r2SCAN predicts that Hf4Ta2O13 (space group P-1) has a density of 10.62 g/cm³, an energy relative to the most stable decomposition products of 12 meV per atom and a cohesive energy (E_coh) of 7.65 eV/atom.